According to RPBE, S solute at the (11-22)[1-100] symmetrical tilt grain boundary in hcp Ru (0.95 nm² per solute atom) (remark: only its sign in r2SCAN was checked against measurements) has a Rice-Wang change in work of separation per solute atom, solute at its most stable site on either fracture surface (negative if embrittling) of -3.81 eV. According to DFT-r2SCAN, polar orthorhombic (Pca21) Hf0.5Zr0.5O2 with Ga on 3.12% of the cation sites and P on 3.12% of the cation sites (stress-free, one quasi-random Hf15Zr15GaPO64 cell, lowest unconstrained path found for polarization reversal in 32 formula units) (remark: not checked against measurements) has a polarization switching barrier of 23.7 meV per formula unit. According to HSE06 on r²SCAN+rVV10 geometries, α-PbO2-type TiO2 with 2 Sc for Ti and 1 W for Ti in 16 formula units (lowest arrangement found, stress-free) (remark: the same calculation in r2SCAN+rVV10 missed its lab check; the rutile cell can't hold a distortion that may lower it; these methods wrongly put other TiO2 phases below rutile; the α-PbO2-type cell's phonons weren't tested) has an energy difference ΔE relative to the rutile structure of -19.5 meV per formula unit. At the DFT-r2SCAN level, InSb (F-43m) with Si on 6.25% of the Sb sites (9.0×10²⁰ cm⁻³) (periodic array of neutral dopants, at the undoped r2SCAN+rVV10 lattice, no spin-orbit coupling) (remark: not checked against measurements) shows a Fermi energy below the valence band edge for jellium doping of the pure host to the same hole density of 0.305 eV. At the transition-state theory on HSE06-D3(BJ)//r²SCAN+rVV10 level, the reaction SiH4(g) + NH2* → NH(SiH3)* + H2(g) (exchange with a surface group; the two bonds swap partners) at a surface Al atom on otherwise clean AlN(10-10) (a neighbouring N bears H, 1.23 nm² cell) (remark: not checked against measurements; other bonds change too) shows a decadic logarithm of the rate per available site in 1/s, from the gas phase over the barrier, at 1 Torr and 1100 °C of -1.2, a decadic logarithm of the rate per available site in 1/s, from the gas phase over the barrier, at 1 Torr and 1350 °C of -0.7, a decadic logarithm of the rate per available site in 1/s, from the gas phase over the barrier, at 1 Torr and 1600 °C of -0.2, a log10 of the rate coefficient in s⁻¹ for crossing the barrier out of the adsorbed state at 1100 °C of 7.5, a log10 of the rate coefficient in s⁻¹ for crossing the barrier out of the adsorbed state at 1350 °C of 8.4 and a log10 of the rate coefficient in s⁻¹ for crossing the barrier out of the adsorbed state at 1600 °C of 9.0. According to LAK ΔSCF on r²SCAN geometries, an O atom (of a hydroxyl; neighbours Zn at 2.09 Å (which has 4 O), In at 2.16 Å (6 O), In at 2.32 Å (5 O); H at 0.995 Å; 1.0 Å from the defect) at interstitial H (charge +1; as a hydroxyl; nearest metals Zn at 2.5 Å, Zn at 2.5 Å, In at 2.7 Å, In at 2.7 Å and In at 2.7 Å) in a-InGaZnO (In:Ga:Zn = 1:1:2) (remark: a learned potential made the glass; includes a lasting rearrangement of the glass; without the cell's charged background, about 0.2 eV higher per unit of positive charge) has an oxygen 1s core-level binding energy minus its mean value in the film without defects of 1.27 eV. At the r²SCAN+rVV10 level, initially clean m-ZrO2(001) with 0.9 HF/nm² adsorbed (rearranged structure) (1.07 nm^2 surface supercell) shows a ΔV_vac relative to the unmodified surface, referenced to the bulk-like potential in the slab interior of -0.40 eV. According to r²SCAN+rVV10//rev-vdW-DF2, (CH3)3CNH2 on (CH3)3CN-precovered Mo(110) (2.9 (CH3)3CN/nm²) (cell cross-section 1.75 nm^2) (remark: the same calculation in rev-vdW-DF2 missed its lab check on clean surfaces; the clean surface's cell may differ in width) has an E_ads − E_ads(clean surface), positive if weaker of 0.93 eV.